Computed values

vdW-DF-cx gives Mo₂TiS₄Se₂ [P3̄m1, No. 164] a D(E) averaged from about 0.2 eV below to about 0.2 eV above EF of 0.453 states/eV per atom.
DFT-HSE06 gives HfTa3CN3 [Amm2] a D(E) averaged from about 0.2 eV below to about 0.2 eV above EF of 0.227 states/eV per atom.
DFT-HSE06 gives Rh₂LiGe [Fm3̄m, No. 225] a D(E) averaged from about 0.2 eV below to about 0.2 eV above EF of 0.199 states/eV per atom and an average electron speed at the Fermi level of 10.81 10⁵ m/s.
DFT-HSE06 gives AuBa₂Sb [P4/mmm, No. 123] a D(E) averaged from about 0.2 eV below to about 0.2 eV above EF of 0.226 states/eV per atom and an average electron speed at the Fermi level of 7.123 10⁵ m/s.
DFT (LDA) predicts that blue gold (In₂Au) has a D(E) averaged from about 0.2 eV below to about 0.2 eV above EF of 0.336 states/eV per atom and an average electron speed at the Fermi level of 11.62 10⁵ m/s.
DFT-HSE06 predicts that ZrScP₂ [R3̄m, No. 166] has a D(E) averaged from about 0.2 eV below to about 0.2 eV above EF of 0.330 states/eV per atom and an average electron speed at the Fermi level of 7.262 10⁵ m/s.
DFT-r2SCAN gives PdTaS₂ [P6̄m2, No. 187] (using the VPdS₂ cell parameters) a D(E) averaged from about 0.2 eV below to about 0.2 eV above EF of 0.417 states/eV per atom, an average electron speed at the Fermi level of 4.217 10⁵ m/s, an isotropically averaged Drude plasma energy of 3.699 eV, an ab-plane unscreened plasma frequency of 3.899 eV, a ħω_p,c of 3.264 eV and a (ρλ)_avg over directions of 17.41 10⁻¹⁶ Ω m².
DFT-PBEsol predicts that LuCaS₂ [P4/mmm, No. 123] has a D(E) averaged from about 0.2 eV below to about 0.2 eV above EF of 0.254 states/eV per atom, an average electron speed at the Fermi level of 8.695 10⁵ m/s, a polycrystalline shear modulus in the Voigt-Reuss-Hill approximation of 56.78 GPa, an E_VRH of 139.8 GPa, an elastic stiffness coefficient c11 of 154.9 GPa and an elastic stiffness coefficient c12 of 86.28 GPa.
optB88-vdW gives Ca2CuO3 [Immm] (-1% biaxial strain in the (100) plane) a D(E) averaged from about 0.2 eV below to about 0.2 eV above EF of 0.118 states/eV per atom.
DFT-PBEsol predicts that CuGePS [R3m] has a D(E) averaged from about 0.2 eV below to about 0.2 eV above EF of 0.083 states/eV per atom, a polycrystalline shear modulus in the Voigt-Reuss-Hill approximation of 40.97 GPa, an E_VRH of 106.5 GPa, an elastic stiffness coefficient c11 of 142.7 GPa, an elastic stiffness coefficient c12 of 66.88 GPa and an elastic stiffness coefficient c13 of 49.78 GPa.
DFT-PBEsol gives Al₂Ir₃Zr₂ [R3̄m, No. 166] (using the Zr₂Ir₃In₂ cell parameters) a D(E) averaged from about 0.2 eV below to about 0.2 eV above EF of 0.345 states/eV per atom.
DFT-PBEsol gives MgFeF6 [R-3] (+2.4% biaxial strain in the (0001) plane) (remark: doubtful: two programs disagree under PBEsol) a D(E) averaged from about 0.2 eV below to about 0.2 eV above EF of 0.533 states/eV per atom, a spin polarization near the Fermi level of 99.49 % and a largest atomic spin magnetic moment of 3.164 μB.
OFR2 gives TiZrN₂ [P6̄m2, No. 187] a D(E) averaged from about 0.2 eV below to about 0.2 eV above EF of 0.286 states/eV per atom and an average electron speed at the Fermi level of 4.137 10⁵ m/s.
HSE12s predicts that WZrTa2Ge2 [I4mm] (on the lattice of HfZrTa2Ge2) has a D(E) averaged from about 0.2 eV below to about 0.2 eV above EF of 0.486 states/eV per atom.
DFT-r2SCAN predicts that Zr₂Y₃N₄ [P3̄m1, No. 164] has a D(E) averaged from about 0.2 eV below to about 0.2 eV above EF of 0.416 states/eV per atom.
DFT-HSE06 gives pentacopper silicide (Cu₅Si) [R32, No. 155] (using the Cu₅Ge cell parameters) a D(E) averaged from about 0.2 eV below to about 0.2 eV above EF of 0.235 states/eV per atom.
r2SCAN+SOC predicts that NiTeSe [Pmn2₁, No. 31] has a D(E) averaged from about 0.2 eV below to about 0.2 eV above EF of 0.561 states/eV per atom.
DFT-HSE06 gives ZnNiBaH₆ [P6̄m2, No. 187] a D(E) averaged from about 0.2 eV below to about 0.2 eV above EF of 0.082 states/eV per atom.
DFT-r2SCAN predicts that Ga₂InN₂As [P3m1, No. 156] (pressure: 5 GPa) has a D(E) averaged from about 0.2 eV below to about 0.2 eV above EF of 0.075 states/eV per atom.
DFT-r2SCAN predicts that InBSb2 [P-4m2] (+1.6% uniaxial strain along [001]) has a D(E) averaged from about 0.2 eV below to about 0.2 eV above EF of 0.088 states/eV per atom, a strain energy per atom of 1.882 meV per atom and a uniaxial stress σ (positive in tension) of 1.426 GPa.
DFT-HSE06 predicts that Al₂Pd₃Y [P6/mmm, No. 191] has a D(E) averaged from about 0.2 eV below to about 0.2 eV above EF of 0.412 states/eV per atom.
DFT-HSE06 gives PbBeSb₂ [I4̄2d, No. 122] (biaxially strained by +2% in the (100) plane, cell otherwise fixed) a D(E) averaged from about 0.2 eV below to about 0.2 eV above EF of 0.033 states/eV per atom, a strain energy per atom of 7.546 meV per atom and an avg. in-plane stress (+ = tension) of 2.007 GPa.
mBEEF predicts that AlTi₃C [Pm3̄m, No. 221] (+1.2% (001) biaxial strain) has a D(E) averaged from about 0.2 eV below to about 0.2 eV above EF of 0.592 states/eV per atom, a strain energy per atom of 4.255 meV per atom and an avg. in-plane stress (+ = tension) of 3.975 GPa.
HISS predicts that alpha-AuTi (under uniaxial strain of +1.6% in the [001] direction) has a D(E) averaged from about 0.2 eV below to about 0.2 eV above EF of 0.342 states/eV per atom and an average electron speed at the Fermi level of 6.496 10⁵ m/s.